Simulation summary

Q: What does r2SCAN+SOC give for C17H12N2O3 (Cc, No. 9)?
A: The valence spin splitting is 0.00 meV and the conduction spin splitting is 0.00 meV.

Q: What does DFT (r2SCAN) give for Ti2TaZn (P4/mmm)?
A: The mean interband ε2 from 800 to 2500 nm is 35.